crystal	case	method	remark	infrared intensity per cell for polarization perpendicular to the surface [km/mol]
low-cristobalite SiO2(101) (single-silanol coverage: 4.9 nm⁻²)	band of the O-H stretch of OH bonded to Ga (2 modes per cell) at the reacting site before the step Ga-O-H* + HfCl4 → Ga-O-HfCl3* + HCl (earlier: GaMe3 binds at O-H and loses Me as CH4, then H2O replaces the grafted group's Me with OH, releasing CH4 (twice)), 1.6 nm² supercell	DFT-PBEsol	not checked against measurements; another conformer than in r2SCAN+rVV10	35
a-InGaZnO4 surface at a coverage of 6.9 OH/nm²	band of the O-H stretch of hydrogen-bonded OH bonded to Ga and In (one mode per cell) at the reacting site after the step O-H* + HfCl4 → O-HfCl3* + HCl, 1.2 nm² supercell	r2SCAN+rVV10	not checked against measurements; one small patch, and a learned potential made the glass; the product may have lower forms	16
Si(100)-(2×1) with coadsorbed NH2 and H (one pair per dimer, all NH2 along one edge of the dimer row)	band of the wag of NH2 bonded to Si (3 modes per cell) at the reacting site before the step N-H* + SiMe3(NMe2) → N-SiMe3* + HNMe2, 1.2 nm² supercell	rev-vdW-DF2	not checked against measurements	140
clean Ir(111)	band of the wag of CH2 bonded to C and Ir (one mode per cell) at the reacting site after the step Pt(MeCp)Me3 → C9H15Pt* + H* (Pt(MeCp)Me3 dissociates at a C-H bond of the ring's methyl), 1.0 nm² supercell	rev-vdW-DF2	not checked against measurements; the product may have lower forms	1.2